Computed values

| compound | symmetry | system | functional | calculated smallest direct gap [eV] |
|---|---|---|---|---|
| Cd5S4Se | R3m | at 2 GPa | DFT-HSE06 | 1.755 |